Computed values

1. TiFe$_{2}$Pt(001) surface in No. 123, top layer TiPt, then 2 Fe: r²SCAN work function Φ 4.43 eV
2. Sc$_{4}$GeS$_{3}$(101) surface in No. 139, top layer ScS, then ScGe: r²SCAN work function Φ 3.10 eV
3. EuRhGe3 in I4mm, (001) surface, ending in Rh over 2 Ge: r²SCAN work function Φ 4.53 eV
4. LaCuZnP$_{2}$(10$\bar{1}$2) surface in No. 156, top layer P, then Zn: r²SCAN work function Φ 3.94 eV
5. Ca4ZnGa3 in Pmm2, (100) surface, ending in Ca2Ga2 over Ca2ZnGa: r²SCAN work function Φ 2.67 eV
6. Mg$_{2}$AuAl(10$\bar{1}$0) surface in No. 194, top layer half a plane of Al, then Mg$_{2}$Au: r²SCAN work function Φ 3.78 eV
7. Cr$_{2}$TiS$_{4}$(20$\bar{1}$) surface in No. 12, top layer S, then Cr: r²SCAN work function Φ 4.66 eV
8. ZrCu$_{4}$Ag(100) surface in No. 216, top layer Ag, then 2 Cu: r²SCAN work function Φ 4.37 eV
9. inverse Heusler Fe$_{2}$CoSi(111) surface, top layer Fe, then Si: r²SCAN work function Φ 3.58 eV
10. Ba$_{3}$Nb$_{16}$O$_{23}$(100) surface in No. 65, top layer Nb$_{7}$O$_{8}$, then Nb$_{7}$O$_{8}$: r²SCAN work function Φ 3.00 eV
11. C54 RuAl$_{2}$(001) surface, top layer RuAl$_{2}$, then RuAl$_{2}$: r²SCAN work function Φ 4.56 eV
12. Sr$_{2}$Bi$_{2}$Ti$_{2}$OF$_{2}$(001) surface in No. 139, top layer half a plane of Sr, then Bi: r²SCAN work function Φ 1.65 eV